Computed values

the reaction N(CH3)2* → CH3NCH2* + H* on Si-terminated tetragonal WSi2(112) by r2SCAN+rVV10//rev-vdW-DF2 (remark: the same calculation in rev-vdW-DF2 missed its lab check) -> energy barrier for the surface reaction from the adsorbed initial state 1.20 eV
scission of surface-bound CCO into surface-bound CO and a carbon adatom on Pt(111) by RPBE//rev-vdW-DF2 -> energy barrier for the surface reaction from the adsorbed initial state 0.92 eV
dissociation of adsorbed CoH(PF₃) into adsorbed CoH and PF₃ on the Si-terminated CoSi₂(111) surface by r2SCAN+rVV10//rev-vdW-DF2 (remark: the same calculation in rev-vdW-DF2 missed its lab check; the barrier may be too low, as DFT didn't follow the whole path) -> energy barrier for the surface reaction from the adsorbed initial state 1.79 eV
SiCl₃F(ads) → SiCl₂F(ads) + Cl(ads) on Si-terminated Mo₅Si₃(110) by optB88-vdW//rev-vdW-DF2 (remark: the same calculation in rev-vdW-DF2 missed its lab check) -> energy barrier for the surface reaction from the adsorbed initial state 0.63 eV, transition-state energy referenced to the vapor-phase reactant 0.14 eV
the reaction C2H2* → CHC* + H* on Ru/Si-terminated CsCl-type RuSi(110) by rev-vdW-DF2 (remark: this method missed its lab check) -> energy barrier for the surface reaction from the adsorbed initial state 1.18 eV, transition-state energy referenced to the vapor-phase reactant -0.68 eV
Mo(CO)* → Mo* + CO* on the Si-terminated (110) surface of Mo₃Si by optB88-vdW//rev-vdW-DF2 (remark: the same calculation in rev-vdW-DF2 missed its lab check; an earlier saddle may be higher) -> energy barrier for the surface reaction from the adsorbed initial state 0.40 eV
reaction Ta((CH3)3CN)* → Ta(CH3C(CH2)(CH3)N)* + H* on Si-terminated TaSi2(10-12) by rev-vdW-DF2 (remark: this method missed its lab check; the barrier may be too low, as DFT didn't follow the whole path) -> energy barrier for the surface reaction from the adsorbed initial state 0.98 eV
CH₃C(C)NC* fragmentation step giving CH₃CC* + CN* on an Ni(111) slab by RPBE//rev-vdW-DF2 -> energy barrier for the surface reaction from the adsorbed initial state 1.26 eV
the reaction Al(CH3)Cl2* → Al(CH3)Cl* + Cl* on Al-terminated Al3Ta(110) by rev-vdW-DF2 (remark: this method missed its lab check) -> energy barrier for the surface reaction from the adsorbed initial state 0.51 eV, transition-state energy referenced to the vapor-phase reactant -1.50 eV
reaction Mo(CH2CHCH2)Cp(CO)2* → Mo(cyclo[CCHCHCHCH])(CH2CHCH2)(CO)2* + H* on Mo(110) precovered with 2.9 CH2CHCH2 per nm², 1.75 nm² cell by rev-vdW-DF2 (remark: this method missed its lab check on clean surfaces' barriers; the layer rearranges into a higher form than its reference, and a lower one may exist; an adsorbed state may be short-lived; the search may have missed a lower arrangement of the layer) -> energy barrier for the surface reaction from the adsorbed initial state 1.03 eV
the reaction C6H6* → CHCHCHCHCHCH* on Cu(111) by r2SCAN+rVV10//rev-vdW-DF2 (remark: the same calculation in rev-vdW-DF2 missed its lab check) -> energy barrier for the surface reaction from the adsorbed initial state 1.85 eV, transition-state energy referenced to the vapor-phase reactant 1.04 eV
loss of one H atom from adsorbed CH₃CH₂NHCH₃ to the Ir(111) surface, leaving CH₃CHNHCH₃* and H* by r2SCAN+rVV10//rev-vdW-DF2 (remark: the same calculation in rev-vdW-DF2 missed its lab check) -> energy barrier for the surface reaction from the adsorbed initial state 0.67 eV, transition-state energy referenced to the vapor-phase reactant -1.17 eV
H transfer from adsorbed cyclo[C(CH₂CH₃)(SiH)CHCHCHCH] to the Si-terminated IrSi(011) surface (indexed with b < a < c) to form adsorbed cyclo[C(CH₂CH₃)(Si)CHCHCHCH] by RPBE//rev-vdW-DF2 -> energy barrier for the surface reaction from the adsorbed initial state 0.10 eV
reaction CO* → C* + O* on Rh(111) precovered with 4.0 CHC per nm², 1.01 nm² cell by optB88-vdW//rev-vdW-DF2 (remark: the same calculation in rev-vdW-DF2 missed its lab check on clean surfaces' barriers; the surface itself rearranges; the barrier may be too high, as the path starts above the reactants' lowest state; the layer rearranges into a higher form than its reference, and a lower one may exist) -> energy barrier for the surface reaction from the adsorbed initial state 3.58 eV
H-loss step CH₃CC* → CH₂CC* + H* on the ScSi(010) slab (Sc/Si-terminated, bulk cell edges c < a < b) by RPBE//rev-vdW-DF2 -> energy barrier for the surface reaction from the adsorbed initial state 0.98 eV
the reaction RuO4* → RuO3* + O* on Ru(10-15) precovered with 8.9 O per nm², 1.35 nm² cell by rev-vdW-DF2 (remark: this method missed its lab check on clean surfaces' barriers; the layer rearranges into a higher form than its reference, and a lower one may exist; the barrier may be too high, as the path starts above the reactants' lowest state; the search may have missed a lower arrangement of the layer; the saddle is mainly another motion than the bond's breaking) -> energy barrier for the surface reaction from the adsorbed initial state 0.62 eV
reaction CH₃NH₂(a) → CH₃NH(a) + H(a) on PtSi(011), Si termination, b < a < c axis convention by r2SCAN+rVV10//rev-vdW-DF2 (remark: the same calculation in rev-vdW-DF2 missed its lab check) -> energy barrier for the surface reaction from the adsorbed initial state 0.97 eV, transition-state energy referenced to the vapor-phase reactant -0.79 eV
loss of one Cl atom from adsorbed WCl₃ to the W(110) surface, leaving WCl₂* and Cl* by r2SCAN+rVV10//rev-vdW-DF2 (remark: the same calculation in rev-vdW-DF2 missed its lab check; the barrier may be far too high, as the path may not begin at the reactant's lowest pose; further bonds break past the saddle) -> energy barrier for the surface reaction from the adsorbed initial state 0.47 eV
SiF₂I* dissociation to SiFI* and F* on NiSi(010) with mixed Ni/Si termination (indexed with b < a < c) by rev-vdW-DF2 (remark: this method missed its lab check) -> energy barrier for the surface reaction from the adsorbed initial state 0.41 eV
SiBr₃CH₃(a) → SiBr₃(a) + CH₃(a) on the Si-terminated (111) surface of TiSi₂ with the C54 structure by RPBE//rev-vdW-DF2 (remark: the reactant is unbound in this method, so this means little) -> energy barrier for the surface reaction from the adsorbed initial state 1.82 eV
reaction Mo(HN(CH3)2)(N(CH3)2)N* → Mo(N(CH3)2)N* + HN(CH3)2* on Mo/N-terminated β-Mo2N(001) by RPBE//rev-vdW-DF2 -> energy barrier for the surface reaction from the adsorbed initial state 0.98 eV
the reaction H2O* → OH* + H* on Al-terminated Al3Ti(110) by optB88-vdW//rev-vdW-DF2 (remark: the same calculation in rev-vdW-DF2 missed its lab check) -> energy barrier for the surface reaction from the adsorbed initial state 0.55 eV, transition-state energy referenced to the vapor-phase reactant 0.04 eV
the reaction C2H6* → C2H5* + H* on Si-terminated NiSi2(111) by RPBE//rev-vdW-DF2 (remark: the reactant is unbound in this method, so this means little) -> energy barrier for the surface reaction from the adsorbed initial state 1.79 eV
the reaction Zr(N(CH3)2)3* → Zr(N(CH3)2)2* + N(CH3)2* on Si-terminated ZrSi2(021) (axes c < a < b) by rev-vdW-DF2 (remark: this method missed its lab check) -> energy barrier for the surface reaction from the adsorbed initial state 0.19 eV